Relaxed structures from a DFT study of Mg on W's site at the 1/2⟨111⟩ 71° mixed dislocation in W (Im-3m)

They can include metastable forms and reference structures, such as a clean host or a free molecule. Learned potentials proposed many of the starting structures, and made any amorphous part.

The defect in the dipole's cell (MgW608), relaxed in PBEsol with the first 420 atoms held:
609
Lattice="37.532 0 -0.4553 1.2473 31.2353 0.4388 0 0 8.1959" pbc="T T T"
W 36.922 8.81 -0.157
W 33.022 10.916 -0.154
W 36.726 13.341 -0.213
W 33.29 2.059 -0.055
W 29.279 4.149 -0.1
W 21.42 4.219 -0.142
W 37.208 4.397 -0.07
W 25.363 6.362 -0.116
W 33.159 6.452 -0.11
W 17.566 6.561 -0.118
W 29.231 8.595 -0.12
W 21.526 8.669 -0.101
W 25.385 10.83 -0.106
W 17.797 11.057 -0.054
W 29.192 13.066 -0.135
W 21.614 13.177 -0.065
W 37.399 0.061 0.01
W 13.908 8.953 -0.039
W 6.756 9.249 0.12
W 10.371 11.446 0.058
W 6.653 13.708 0.131
W 2.994 11.273 0.212
W 3.523 6.744 0.343
W 3.838 2.419 0.469
W 7.911 0.322 0.568
W 7.907 4.784 0.565
W 15.943 0.062 0.672
W 11.978 2.424 0.666
W 35.546 11.012 0.735
W 35.432 15.554 0.689
W 24.043 4.155 0.781
W 31.907 4.207 0.823
W 16.131 4.413 0.751
W 27.957 6.356 0.797
W 20.171 6.474 0.792
W 35.771 6.537 0.798
W 12.288 6.76 0.789
W 24.091 8.611 0.802
W 31.803 8.641 0.783
W 16.423 8.842 0.838
W 27.934 10.818 0.79
W 20.313 10.959 0.836
W 24.13 13.098 0.822
W 31.718 13.124 0.751
W 35.968 2.169 0.872
W 12.826 11.303 0.92
W 16.62 13.393 0.892
W 16.709 17.959 0.935
W 9.076 9.259 1.008
W 9.16 13.718 0.997
W 12.926 15.843 0.955
W 9.161 18.182 1.005
W 5.337 20.39 1.029
W 12.977 20.359 0.983
W 1.452 22.523 1.033
W 9.16 22.655 1.008
W 13.052 24.835 1.013
W 5.264 24.85 1.003
W 1.271 26.945 0.972
W 9.16 27.111 1.008
W 5.193 29.272 0.968
W 13.122 29.267 1.047
W 5.451 11.428 1.072
W 1.678 13.475 1.123
W 5.385 15.907 1.051
W 1.591 18.018 1.079
W 1.912 8.925 1.174
W 2.36 4.516 1.311
W 6.277 6.861 1.318
W 2.561 0.18 1.399
W 6.558 2.53 1.437
W 37.383 29.07 1.386
W 10.575 0.283 1.526
W 37.806 20.226 1.523
W 37.581 24.701 1.46
W 14.682 2.297 1.61
W 10.719 4.663 1.593
W 34.229 13.221 1.635
W 37.92 15.684 1.569
W 26.66 4.128 1.707
W 18.784 4.309 1.671
W 34.549 4.293 1.742
W 22.768 6.404 1.702
W 30.556 6.389 1.712
W 14.949 6.658 1.708
W 26.66 8.584 1.707
W 18.968 8.748 1.732
W 34.368 8.715 1.682
W 30.483 10.849 1.685
W 22.843 10.88 1.731
W 26.659 13.057 1.709
W 11.452 9.096 1.848
W 15.3 11.17 1.795
W 19.111 13.28 1.779
W 15.421 15.735 1.838
W 7.911 11.514 1.931
W 11.654 13.638 1.864
W 7.902 15.95 1.929
W 11.69 18.141 1.892
W 15.507 20.279 1.878
W 7.886 20.421 1.924
W 4.017 22.598 1.932
W 11.729 22.629 1.912
W 7.863 24.883 1.917
W 3.912 27.032 1.891
W 11.777 27.084 1.933
W 7.839 29.327 1.903
W 4.376 9.074 2.019
W 4.16 13.613 1.998
W 4.102 18.114 1.963
W 15.78 29.173 1.978
W 0.517 11.131 2.072
W 0.861 6.637 2.158
W 35.952 31.177 2.249
W 5.245 0.282 2.342
W 1.129 2.289 2.257
W 5.096 4.655 2.27
W 9.261 2.533 2.429
W 13.256 0.18 2.469
W 17.369 2.176 2.541
W 9.531 6.867 2.54
W 36.726 13.341 2.519
W 32.94 15.429 2.542
W 36.627 17.897 2.471
W 29.279 4.149 2.632
W 21.42 4.219 2.59
W 13.451 4.529 2.555
W 25.363 6.362 2.616
W 33.159 6.452 2.622
W 17.566 6.561 2.614
W 29.231 8.595 2.612
W 21.526 8.669 2.631
W 36.922 8.81 2.575
W 25.385 10.83 2.626
W 33.022 10.916 2.578
W 29.192 13.066 2.597
W 37.399 0.061 2.742
W 33.29 2.059 2.677
W 37.208 4.397 2.662
W 13.908 8.953 2.693
W 17.797 11.057 2.678
W 21.614 13.177 2.667
W 14.137 13.515 2.74
W 17.91 15.619 2.723
W 10.371 11.446 2.79
W 10.42 15.925 2.807
W 14.206 18.062 2.78
W 6.628 18.173 2.849
W 10.435 20.409 2.82
W 6.588 22.644 2.835
W 14.294 22.57 2.815
W 2.66 24.786 2.824
W 10.456 24.877 2.831
W 6.541 27.09 2.815
W 2.529 29.18 2.769
W 10.478 29.326 2.844
W 6.756 9.249 2.852
W 2.994 11.273 2.944
W 6.653 13.708 2.863
W 2.88 15.809 2.904
W 2.798 20.323 2.869
W 14.401 27.02 2.856
W 3.523 6.744 3.075
W 3.838 2.419 3.201
W 7.911 0.322 3.3
W 7.907 4.784 3.297
W 15.943 0.062 3.404
W 11.978 2.424 3.398
W 35.432 15.554 3.421
W 24.043 4.155 3.513
W 16.131 4.413 3.483
W 27.957 6.356 3.529
W 20.171 6.474 3.524
W 35.771 6.537 3.53
W 12.288 6.76 3.521
W 24.091 8.611 3.534
W 31.803 8.641 3.515
W 27.934 10.818 3.522
W 35.546 11.012 3.467
W 31.718 13.124 3.483
W 35.968 2.169 3.604
W 31.907 4.207 3.555
W 16.423 8.842 3.57
W 20.313 10.959 3.568
W 24.13 13.098 3.554
W 16.62 13.393 3.624
W 9.076 9.259 3.741
W 12.826 11.303 3.652
W 9.16 13.718 3.729
W 12.926 15.843 3.687
W 16.709 17.959 3.667
W 9.161 18.182 3.737
W 12.977 20.359 3.715
W 9.16 22.655 3.74
W 13.052 24.835 3.745
W 5.264 24.85 3.735
W 1.271 26.945 3.704
W 9.16 27.111 3.74
W 5.193 29.272 3.7
W 5.451 11.428 3.804
W 5.385 15.907 3.783
W 1.591 18.018 3.811
W 5.337 20.39 3.761
W 1.452 22.523 3.765
W 13.122 29.267 3.779
W 1.912 8.925 3.906
W 1.678 13.475 3.855
W 2.36 4.516 4.043
W 6.277 6.861 4.05
W 2.561 0.18 4.131
W 37.383 29.07 4.118
W 6.558 2.53 4.169
W 37.581 24.701 4.192
W 10.576 0.283 4.258
W 14.682 2.297 4.342
W 10.719 4.663 4.325
W 37.92 15.684 4.301
W 37.806 20.226 4.255
W 26.66 4.128 4.439
W 18.784 4.309 4.403
W 22.768 6.404 4.434
W 30.556 6.389 4.444
W 14.949 6.658 4.44
W 26.66 8.584 4.439
W 34.368 8.715 4.414
W 30.483 10.849 4.417
W 26.659 13.057 4.441
W 34.229 13.221 4.367
W 34.549 4.293 4.474
W 18.968 8.748 4.464
W 22.843 10.88 4.463
W 15.3 11.17 4.526
W 19.111 13.28 4.511
W 11.452 9.096 4.58
W 11.655 13.638 4.596
W 15.421 15.735 4.57
W 11.69 18.141 4.624
W 15.507 20.279 4.61
W 11.729 22.629 4.644
W 7.863 24.883 4.649
W 3.912 27.032 4.623
W 7.839 29.327 4.635
W 7.911 11.514 4.663
W 4.16 13.613 4.73
W 7.902 15.95 4.661
W 4.102 18.114 4.695
W 7.886 20.421 4.656
W 4.017 22.598 4.664
W 11.777 27.084 4.665
W 15.78 29.173 4.71
W 4.376 9.074 4.751
W 0.517 11.131 4.804
W 0.861 6.637 4.89
W 1.129 2.289 4.989
W 5.096 4.655 5.002
W 35.952 31.177 4.981
W 5.245 0.282 5.074
W 13.256 0.18 5.201
W 9.261 2.533 5.161
W 36.627 17.897 5.203
W 17.369 2.176 5.273
W 21.42 4.219 5.322
W 13.451 4.529 5.287
W 25.363 6.362 5.348
W 17.566 6.561 5.346
W 9.53 6.866 5.272
W 29.231 8.595 5.344
W 36.922 8.81 5.307
W 33.022 10.916 5.31
W 29.192 13.066 5.329
W 36.726 13.341 5.251
W 32.94 15.429 5.274
W 33.29 2.059 5.409
W 29.279 4.149 5.364
W 37.207 4.397 5.394
W 33.159 6.452 5.354
W 21.526 8.669 5.363
W 13.908 8.953 5.425
W 25.385 10.83 5.358
W 17.797 11.057 5.41
W 21.614 13.177 5.399
W 37.399 0.061 5.474
W 10.371 11.446 5.522
W 14.137 13.515 5.472
W 17.91 15.619 5.455
W 10.42 15.925 5.539
W 14.206 18.062 5.511
W 14.294 22.57 5.547
W 6.541 27.09 5.547
W 2.529 29.18 5.501
W 6.756 9.249 5.584
W 6.653 13.708 5.595
W 2.88 15.809 5.636
W 6.628 18.173 5.581
W 2.798 20.323 5.601
W 10.435 20.409 5.552
W 6.588 22.644 5.567
W 2.66 24.786 5.556
W 10.456 24.877 5.563
W 14.401 27.02 5.588
W 10.478 29.326 5.576
W 2.994 11.273 5.676
W 3.523 6.744 5.807
W 3.838 2.419 5.933
W 7.911 0.322 6.032
W 7.907 4.784 6.029
W 15.943 0.062 6.136
W 11.978 2.424 6.13
W 24.043 4.155 6.245
W 16.131 4.413 6.215
W 31.803 8.641 6.246
W 35.546 11.012 6.199
W 31.718 13.124 6.215
W 35.432 15.554 6.153
W 35.968 2.169 6.336
W 31.907 4.207 6.287
W 27.957 6.356 6.261
W 20.171 6.474 6.256
W 35.771 6.537 6.262
W 12.288 6.76 6.253
W 24.091 8.611 6.266
W 16.423 8.842 6.302
W 27.934 10.818 6.254
W 20.313 10.959 6.3
W 24.13 13.098 6.286
W 12.826 11.303 6.384
W 16.62 13.393 6.356
W 12.926 15.843 6.419
W 16.709 17.959 6.399
W 12.977 20.359 6.447
W 1.271 26.945 6.436
W 5.193 29.272 6.432
W 9.076 9.26 6.472
W 5.451 11.428 6.536
W 9.16 13.718 6.46
W 5.385 15.907 6.515
W 1.591 18.018 6.543
W 9.161 18.182 6.469
W 5.337 20.39 6.493
W 1.452 22.523 6.497
W 9.16 22.655 6.472
W 13.052 24.835 6.477
W 5.264 24.85 6.467
W 9.16 27.111 6.472
W 13.122 29.267 6.511
W 1.912 8.925 6.638
W 1.678 13.475 6.587
W 2.36 4.516 6.775
W 6.277 6.861 6.782
W 2.561 0.18 6.863
W 6.558 2.53 6.901
W 37.581 24.701 6.924
W 37.383 29.07 6.85
W 10.575 0.283 6.99
W 37.92 15.684 7.033
W 37.806 20.226 6.987
W 14.682 2.297 7.074
W 18.784 4.309 7.135
W 10.719 4.663 7.057
W 34.368 8.715 7.146
W 30.483 10.849 7.149
W 34.229 13.221 7.099
W 26.66 4.128 7.171
W 34.549 4.293 7.206
W 22.768 6.404 7.166
W 30.556 6.389 7.176
W 14.949 6.658 7.172
W 26.66 8.584 7.171
W 18.968 8.748 7.196
W 22.843 10.88 7.195
W 26.659 13.057 7.173
W 19.111 13.28 7.243
W 11.452 9.096 7.312
W 15.3 11.17 7.259
W 11.654 13.638 7.328
W 15.421 15.735 7.302
W 15.507 20.279 7.342
W 7.911 11.514 7.395
W 7.902 15.95 7.393
W 4.102 18.114 7.427
W 11.69 18.141 7.356
W 7.886 20.421 7.388
W 4.017 22.598 7.396
W 11.729 22.629 7.376
W 7.863 24.883 7.381
W 3.912 27.032 7.355
W 11.777 27.084 7.397
W 15.78 29.173 7.442
W 7.839 29.327 7.367
W 4.376 9.074 7.483
W 0.517 11.131 7.536
W 4.16 13.613 7.462
W 0.861 6.637 7.622
W 1.129 2.289 7.721
W 5.096 4.655 7.734
W 35.952 31.177 7.713
W 5.245 0.282 7.806
W 13.256 0.18 7.933
W 9.261 2.532 7.893
W 36.627 17.897 7.935
W 17.369 2.176 8.005
W 13.451 4.529 8.019
W 9.531 6.866 8.004
W 32.94 15.429 8.006
W 14.137 13.515 8.204
W 17.91 15.619 8.187
W 14.206 18.062 8.244
W 2.529 29.18 8.234
W 10.42 15.925 8.271
W 6.628 18.173 8.313
W 2.798 20.323 8.333
W 10.435 20.409 8.284
W 6.588 22.644 8.299
W 14.294 22.57 8.279
W 2.66 24.786 8.288
W 10.456 24.877 8.295
W 14.401 27.02 8.32
W 6.541 27.09 8.279
W 10.478 29.326 8.308
W 2.88 15.809 8.368
W 25.342 1.912 -0.127
Mg 26.488 24.374 0.213
W 22.373 26.702 0.161
W 22.568 31.054 0.249
W 26.566 28.703 0.299
W 30.578 30.962 0.375
W 30.75 26.597 0.455
W 34.696 28.953 0.459
W 35.301 20.108 0.64
W 34.964 24.602 0.556
W 20.041 2.064 0.736
W 31.659 17.63 0.713
W 31.434 22.17 0.682
W 27.98 1.913 0.813
W 27.919 15.288 0.783
W 24.163 17.595 0.846
W 27.904 19.727 0.781
W 20.399 15.502 0.875
W 20.516 20.064 0.918
W 24.355 22.139 0.856
W 16.851 22.491 0.981
W 20.866 24.577 1.012
W 17.037 26.931 1.043
W 21.143 28.938 1.106
W 25.093 26.594 1.161
W 25.247 30.951 1.192
W 29.282 28.724 1.297
W 33.263 31.063 1.318
W 29.588 24.387 1.411
W 33.469 26.727 1.406
W 33.904 22.315 1.534
W 34.141 17.764 1.589
W 30.363 19.818 1.636
W 22.699 1.97 1.669
W 30.627 1.969 1.748
W 30.436 15.333 1.661
W 26.66 17.518 1.712
W 26.726 21.984 1.695
W 22.894 15.393 1.757
W 19.199 17.844 1.82
W 22.992 19.935 1.79
W 19.393 22.395 1.875
W 23.538 24.478 1.923
W 15.65 24.766 1.923
W 19.69 26.824 1.965
W 19.879 31.176 2.043
W 23.846 28.807 2.051
W 27.926 26.461 2.161
W 27.912 30.916 2.154
W 36.148 26.842 2.33
W 31.991 28.829 2.252
W 36.429 22.428 2.415
W 32.31 24.498 2.37
W 32.821 19.969 2.498
W 25.342 1.911 2.606
W 25.401 15.312 2.637
W 29.167 17.531 2.578
W 25.444 19.781 2.647
W 29.05 22.008 2.581
W 21.68 17.719 2.703
W 18.021 20.181 2.767
W 21.902 22.282 2.755
W 18.252 24.678 2.832
W 22.367 26.702 2.898
W 18.454 29.062 2.906
W 26.29 24.373 2.971
W 26.57 28.704 3.035
W 22.567 31.056 2.982
W 30.581 30.964 3.109
W 30.745 26.596 3.188
W 34.695 28.952 3.191
W 34.963 24.601 3.288
W 31.66 17.63 3.445
W 35.301 20.108 3.372
W 31.435 22.172 3.416
W 27.98 1.915 3.544
W 20.042 2.063 3.469
W 27.919 15.288 3.515
W 27.907 19.725 3.506
W 20.399 15.502 3.606
W 24.163 17.594 3.577
W 20.515 20.065 3.647
W 24.354 22.139 3.589
W 16.85 22.491 3.714
W 20.871 24.578 3.741
W 17.037 26.931 3.776
W 21.142 28.941 3.837
W 25.1 26.577 3.875
W 25.245 30.952 3.924
W 29.268 28.708 4.021
W 33.265 31.064 4.049
W 29.582 24.385 4.137
W 33.469 26.726 4.136
W 34.141 17.765 4.321
W 33.906 22.314 4.267
W 22.7 1.97 4.401
W 30.436 15.333 4.394
W 26.661 17.516 4.445
W 30.363 19.82 4.368
W 26.726 21.93 4.421
W 30.627 1.969 4.481
W 22.893 15.392 4.488
W 22.988 19.928 4.519
W 19.198 17.844 4.553
W 19.39 22.396 4.607
W 23.52 24.473 4.665
W 15.65 24.766 4.655
W 19.689 26.824 4.698
W 23.852 28.8 4.79
W 19.878 31.175 4.776
W 27.932 26.448 4.896
W 27.915 30.914 4.888
W 31.99 28.831 4.984
W 36.43 22.427 5.146
W 32.309 24.497 5.104
W 36.148 26.842 5.062
W 32.822 19.969 5.23
W 25.342 1.911 5.337
W 29.166 17.532 5.31
W 29.048 22.012 5.319
W 25.4 15.311 5.369
W 21.68 17.717 5.435
W 25.437 19.776 5.38
W 18.021 20.181 5.5
W 21.902 22.277 5.48
W 26.301 24.316 5.587
W 18.252 24.678 5.564
W 22.372 26.708 5.627
W 18.454 29.061 5.638
W 22.567 31.056 5.712
W 26.562 28.706 5.756
W 30.582 30.968 5.837
W 30.755 26.592 5.913
W 34.696 28.952 5.922
W 34.964 24.602 6.019
W 35.302 20.108 6.104
W 31.437 22.172 6.146
W 20.042 2.064 6.201
W 27.919 15.288 6.247
W 31.659 17.63 6.177
W 27.905 19.721 6.243
W 27.98 1.915 6.277
W 20.398 15.502 6.339
W 24.163 17.593 6.31
W 24.345 22.13 6.322
W 20.515 20.063 6.38
W 16.85 22.491 6.446
W 20.872 24.579 6.475
W 17.036 26.931 6.508
W 25.136 26.53 6.619
W 21.143 28.939 6.569
W 25.247 30.95 6.657
W 29.275 28.715 6.753
W 33.264 31.064 6.782
W 29.572 24.392 6.873
W 33.471 26.726 6.87
W 33.907 22.314 6.999
W 22.699 1.969 7.133
W 30.436 15.333 7.126
W 34.141 17.765 7.053
W 30.361 19.82 7.099
W 26.711 21.95 7.145
W 30.628 1.971 7.213
W 22.893 15.392 7.221
W 26.659 17.518 7.178
W 19.199 17.843 7.285
W 22.986 19.924 7.252
W 19.393 22.395 7.339
W 23.507 24.463 7.384
W 15.649 24.766 7.387
W 19.693 26.825 7.429
W 23.848 28.807 7.513
W 19.879 31.175 7.508
W 28.002 26.535 7.605
W 27.912 30.916 7.618
W 31.992 28.829 7.715
W 32.314 24.496 7.835
W 36.148 26.842 7.794
W 36.43 22.427 7.879
W 29.166 17.532 8.042
W 32.821 19.969 7.962
W 29.043 22 8.042
W 25.401 15.311 8.101
W 25.442 19.785 8.111
W 21.682 17.719 8.168
W 18.022 20.181 8.232
W 21.9 22.274 8.215
W 18.254 24.678 8.295
W 18.454 29.062 8.37
